First-principles data

body-centered cubic quicksilver, r2SCAN structure
functional: r2SCAN + Boltzmann transport with a constant mean free path
remark: this method missed its lab check; the lattice has imaginary phonons at 295 K in one or more functionals
low-field Hall coefficient R0 at T = 295 K: -7.88 ×10⁻¹⁰ m³/C

intermetallic TaPd [P4/nmm], r2SCAN structure
functional: LAK + Boltzmann transport with a constant relaxation time
remark: the same calculation in r2SCAN missed its lab check on Hall coefficients for a constant mean free path; a component's sign depends on the scattering that is assumed; so anisotropic that a polycrystal's value can lie far from the mean
295 K ordinary Hall coeff. (low field, B along a, − for electrons, + for holes): 1.54 ×10⁻¹⁰ m³/C
weak-field ordinary Hall constant at 295 K for a c-axis field (positive if hole-like): 0.321 ×10⁻¹⁰ m³/C
direction-averaged ordinary low-field Hall coefficient RH at 295 K (negative for electrons): 1.13 ×10⁻¹⁰ m³/C

barium copper nitride (BaCuN) [C2/c], r2SCAN structure, axes b < c < a
functional: r2SCAN + Boltzmann transport with a constant relaxation time
remark: this method missed its lab check on Hall coefficients for a constant mean free path; its Fermi surface is small, so slight doping could change this greatly; it has a gap, or nearly one, in some functional, so may be no metal; so anisotropic that a polycrystal's value can lie far from the mean
direction-averaged ordinary low-field Hall coefficient RH at 295 K (negative for electrons): -2020 ×10⁻¹⁰ m³/C

intermetallic LiPd [P-6m2], r2SCAN structure
functional: r2SCAN + Boltzmann transport with a constant relaxation time
remark: this method missed its lab check on Hall coefficients for a constant mean free path; so anisotropic that a polycrystal's value can lie far from the mean
295 K ordinary Hall coeff. (low field, B along a, − for electrons, + for holes): -1.30 ×10⁻¹⁰ m³/C
weak-field ordinary Hall constant at 295 K for a c-axis field (positive if hole-like): -1.86 ×10⁻¹⁰ m³/C
direction-averaged ordinary low-field Hall coefficient RH at 295 K (negative for electrons): -1.49 ×10⁻¹⁰ m³/C

strontium platinum germanide (SrPtGe3) [I4mm], r2SCAN structure
functional: PBEsol + Boltzmann transport with a constant relaxation time
remark: the same calculation in r2SCAN missed its lab check on Hall coefficients for a constant mean free path
295 K ordinary Hall coeff. (low field, B along a, − for electrons, + for holes): 1.81 ×10⁻¹⁰ m³/C
weak-field ordinary Hall constant at 295 K for a c-axis field (positive if hole-like): 5.32 ×10⁻¹⁰ m³/C
direction-averaged ordinary low-field Hall coefficient RH at 295 K (negative for electrons): 2.98 ×10⁻¹⁰ m³/C

potassium copper telluride (K2Cu5Te5) [Cmcm], r2SCAN structure, axes a < b < c
functional: r2SCAN + SOC + Boltzmann transport with a constant mean free path
remark: the same calculation in r2SCAN missed its lab check; without dispersion, so weakly bound layers or chains may lie too far apart; a component's sign depends on the scattering that is assumed; may not be converged; so anisotropic that a polycrystal's value can lie far from the mean; numerically unsure, as it hardly conducts in one direction
295 K ordinary Hall coeff. (low field, B along a, − for electrons, + for holes): -540 ×10⁻¹⁰ m³/C
weak-field ordinary Hall coefficient at 295 K with the magnetic field along the b axis: 31.2 ×10⁻¹⁰ m³/C
weak-field ordinary Hall constant at 295 K for a c-axis field (positive if hole-like): 16.5 ×10⁻¹⁰ m³/C
direction-averaged ordinary low-field Hall coefficient RH at 295 K (negative for electrons): -164 ×10⁻¹⁰ m³/C

Zr5AlSb3 [P63/mcm], r2SCAN structure
functional: PBEsol + Boltzmann transport with a constant relaxation time
remark: the same calculation in r2SCAN missed its lab check on Hall coefficients for a constant mean free path
295 K ordinary Hall coeff. (low field, B along a, − for electrons, + for holes): -2.44 ×10⁻¹⁰ m³/C
weak-field ordinary Hall constant at 295 K for a c-axis field (positive if hole-like): -8.79 ×10⁻¹⁰ m³/C
direction-averaged ordinary low-field Hall coefficient RH at 295 K (negative for electrons): -4.56 ×10⁻¹⁰ m³/C

intermetallic Li2In [Cmcm], r2SCAN structure, axes c < a < b
functional: r2SCAN + Boltzmann transport with a constant mean free path
remark: this method missed its lab check
295 K ordinary Hall coeff. (low field, B along a, − for electrons, + for holes): 3.49 ×10⁻¹⁰ m³/C
weak-field ordinary Hall coefficient at 295 K with the magnetic field along the b axis: 2.11 ×10⁻¹⁰ m³/C
weak-field ordinary Hall constant at 295 K for a c-axis field (positive if hole-like): 2.14 ×10⁻¹⁰ m³/C
direction-averaged ordinary low-field Hall coefficient RH at 295 K (negative for electrons): 2.58 ×10⁻¹⁰ m³/C

rubidium silver fluoride (RbAgF3) [I4/mcm], r2SCAN structure
functional: HSE06 + Boltzmann transport with a constant relaxation time
remark: the same calculation in r2SCAN missed its lab check on Hall coefficients for a constant mean free path; the mean Hall coefficient's sign depends on the scattering that is assumed
295 K ordinary Hall coeff. (low field, B along a, − for electrons, + for holes): -0.560 ×10⁻¹⁰ m³/C
weak-field ordinary Hall constant at 295 K for a c-axis field (positive if hole-like): 12.8 ×10⁻¹⁰ m³/C
direction-averaged ordinary low-field Hall coefficient RH at 295 K (negative for electrons): 3.88 ×10⁻¹⁰ m³/C

nickel palladium telluride (NiPdTe) [Pnma], r2SCAN structure, axes b < c < a
functional: PBEsol + Boltzmann transport with a constant relaxation time
remark: the same calculation in r2SCAN missed its lab check on Hall coefficients for a constant mean free path
295 K ordinary Hall coeff. (low field, B along a, − for electrons, + for holes): -0.520 ×10⁻¹⁰ m³/C
weak-field ordinary Hall coefficient at 295 K with the magnetic field along the b axis: -2.33 ×10⁻¹⁰ m³/C
weak-field ordinary Hall constant at 295 K for a c-axis field (positive if hole-like): 4.26 ×10⁻¹⁰ m³/C
direction-averaged ordinary low-field Hall coefficient RH at 295 K (negative for electrons): 0.473 ×10⁻¹⁰ m³/C

CaNiGeH [P4/nmm], r2SCAN structure
functional: PBEsol + Boltzmann transport with a constant relaxation time
remark: the same calculation in r2SCAN missed its lab check on Hall coefficients for a constant mean free path; so anisotropic that a polycrystal's value can lie far from the mean
295 K ordinary Hall coeff. (low field, B along a, − for electrons, + for holes): 2.15 ×10⁻¹⁰ m³/C
weak-field ordinary Hall constant at 295 K for a c-axis field (positive if hole-like): -0.869 ×10⁻¹⁰ m³/C
direction-averaged ordinary low-field Hall coefficient RH at 295 K (negative for electrons): 1.15 ×10⁻¹⁰ m³/C

zirconium phosphide (Zr7P4) [C2/m], r2SCAN structure, axes b < c < a
functional: r2SCAN + SOC + Boltzmann transport with a constant relaxation time
remark: the same calculation in r2SCAN missed its lab check on Hall coefficients for a constant mean free path; the mean Hall coefficient's sign depends on the scattering that is assumed; so anisotropic that a polycrystal's value can lie far from the mean
direction-averaged ordinary low-field Hall coefficient RH at 295 K (negative for electrons): 4.40 ×10⁻¹⁰ m³/C

HfAu [P4/nmm], r2SCAN structure
functional: r2SCAN + Boltzmann transport with a constant mean free path
remark: this method missed its lab check; a component's sign depends on the scattering that is assumed
295 K ordinary Hall coeff. (low field, B along a, − for electrons, + for holes): 0.496 ×10⁻¹⁰ m³/C
weak-field ordinary Hall constant at 295 K for a c-axis field (positive if hole-like): 0.972 ×10⁻¹⁰ m³/C
direction-averaged ordinary low-field Hall coefficient RH at 295 K (negative for electrons): 0.655 ×10⁻¹⁰ m³/C

BaPd5 [P6/mmm], r2SCAN structure
functional: HSE06 + Boltzmann transport with a constant mean free path
remark: the same calculation in r2SCAN missed its lab check; a component's sign depends on the scattering that is assumed
295 K ordinary Hall coeff. (low field, B along a, − for electrons, + for holes): 0.714 ×10⁻¹⁰ m³/C
weak-field ordinary Hall constant at 295 K for a c-axis field (positive if hole-like): 3.62 ×10⁻¹⁰ m³/C
direction-averaged ordinary low-field Hall coefficient RH at 295 K (negative for electrons): 1.68 ×10⁻¹⁰ m³/C

tungsten cobalt boride (W2CoB2) [Immm], r2SCAN structure, axes a < b < c
functional: r2SCAN + SOC + Boltzmann transport with a constant mean free path
remark: the same calculation in r2SCAN missed its lab check; the mean Hall coefficient's sign depends on the scattering that is assumed
295 K ordinary Hall coeff. (low field, B along a, − for electrons, + for holes): 1.16 ×10⁻¹⁰ m³/C
weak-field ordinary Hall coefficient at 295 K with the magnetic field along the b axis: -0.623 ×10⁻¹⁰ m³/C
weak-field ordinary Hall constant at 295 K for a c-axis field (positive if hole-like): 1.55 ×10⁻¹⁰ m³/C
direction-averaged ordinary low-field Hall coefficient RH at 295 K (negative for electrons): 0.699 ×10⁻¹⁰ m³/C

A15 Zr3Au, r2SCAN structure
functional: r2SCAN + Boltzmann transport with a constant mean free path
remark: this method missed its lab check; the mean Hall coefficient's sign depends on the scattering that is assumed; the bands' parts of the mean Hall coefficient nearly cancel, so unequal scattering could change even its sign
low-field Hall coefficient R0 at T = 295 K: 0.251 ×10⁻¹⁰ m³/C

intermetallic Mg3TiNi2 [Fd-3m], r2SCAN structure
functional: r2SCAN + Boltzmann transport with a constant mean free path
remark: this method missed its lab check
low-field Hall coefficient R0 at T = 295 K: 2.79 ×10⁻¹⁰ m³/C

β-Pd2As, r2SCAN structure
functional: r2SCAN + Boltzmann transport with a constant relaxation time
remark: this method missed its lab check on Hall coefficients for a constant mean free path
295 K ordinary Hall coeff. (low field, B along a, − for electrons, + for holes): 0.382 ×10⁻¹⁰ m³/C
weak-field ordinary Hall constant at 295 K for a c-axis field (positive if hole-like): 0.610 ×10⁻¹⁰ m³/C
direction-averaged ordinary low-field Hall coefficient RH at 295 K (negative for electrons): 0.458 ×10⁻¹⁰ m³/C